Simulation summary

aluminium (Al) (Fm-3m), point defect Be_Al | DFT (r2SCAN) (remark: not checked against measurements) | solution energy of Be relative to bulk Be: 0.67 eV
niobium(III) nitride (NbN) (P-6m2), point defect Au_Nb | RPBE on r²SCAN geometries (remark: not checked against measurements) | Au impurity formation energy, referenced to bulk Au and bulk Nb: 5.19 eV
amorphous MgAl2O4, one triplet O2 molecule, at one cell's lowest site, centred 2.6 Å from the nearest atom of the undisturbed glass, closest contact O to Mg 2.45 Å | r²SCAN on r²SCAN+rVV10 geometries (remark: not checked against measurements; a learned potential made the glass; the search can miss sites where the gas takes an electron or reacts) | E(host + dissolved gas) − E(host) − E(free gas): 0.65 eV
intermetallic IrAl (Pm-3m), point defect Ta_Ir | DFT (r2SCAN) (remark: not checked against measurements; the ideal crystal is unstable in this method) | Ta impurity formation energy, referenced to bulk Ta and bulk Ir: 2.85 eV
tantalum(IV) carbide (TaC) (Fm-3m), one He atom captured by the C monovacancy, He coordinated by 3 Ta and 3 C, vacancy formation energy included, He referenced to He gas and removed C to elemental C | RPBE on rescaled r²SCAN geometries (remark: not checked against measurements) | solution energy E_sol excluding zero-point energy: 4.40 eV | energy of dissolution (r2SCAN ZPVE included): 4.48 eV
copper (Cu) (Fm-3m), point defect Cd_Cu | RPBE on r²SCAN geometries (remark: not checked against measurements) | solution energy of Cd relative to bulk Cd: 0.54 eV
dititanium nitride (Ti2N) (P42/mnm), one He atom captured by the N monovacancy, 4 Ti neighboring He, counting the cost of forming the N vacancy, chemical potentials from gas-phase He and elemental N | DFT (r2SCAN) (remark: not checked against measurements) | solution energy E_sol excluding zero-point energy: 7.24 eV | ZPE-corrected solution energy: 7.32 eV
an extra Ge atom in amorphous SiOCN with 11% H, charge +2, Fermi level at mid-gap, mean over cells' lowest sites | DFT (r2SCAN) (remark: not checked against measurements; the glass is a bond-switching model) | solution energy relative to bulk Ge: 3.90 eV | E_sol (ref. free Ge atom): 0.02 eV